{"compound": "gaseous CoCl2(NH3)", "system": "name: amminedichlorocobalt", "method": "ωB97M-V//ωB97X-D3(BJ)", "Co 3d character of the added electron's orbital in the dissociated anion [%]": 95, "Cl 3p character of the added electron's orbital in the dissociated anion [%]": 4, "r_rms of the excess-electron orbital (fragmented anion) [Å]": 0.9}